DFT results

Formula  Symmetry  Functional  ΔHf [eV atom⁻¹]  experimental value
KInSe2  C2/c  revTPSS  -0.9  -
Ni31Si12  P321  r2SCAN0  -0.4  formation enthalpy = -1850 kJ/mol
alpha-Cs3Sb2Cl9  P321  vdW-DF3-opt2  -1.6  -
CsBiGeS4  P2_1/c  PBEsol  -0.7  -
cubic boron arsenide  F-43m  vdW-DF2  0.1  -
strontium hexaboride  Pm-3m  r2SCAN  -0.5  formation enthalpy = -50.4 kcal/mol (298 K)
CdI2-type vanadium(II) chloride  P-3m1  vdW-DF3-opt2  -1.4  formation enthalpy = -452 kJ/mol (298 K)
kyawthuite (bismuth antimonate)  -  optB86b-vdW  -1.5  -
wurtzite magnesium telluride  P6_3mc  PET-OMATPES (a learned potential that was trained on r2SCAN), at its own relaxed structure and not DFT's  -1.1  formation enthalpy = -208 kJ/mol (wurtzite (B4), 298 K)
cubic perovskite barium iridate  -  vdW-DF3-opt2  -1.7  -
rock salt vanadium nitride  -  r2SCAN+rVV10  -1.3  formation enthalpy = -217.3 kJ/mol (B1)
epsilon-tellurium tetraiodide  -  HSE06, corrected for spin-orbit coupling  -0.1  TeI4 (phase not stated): formation enthalpy = -45.18 kJ/mol (298.15 K, vapour pressure)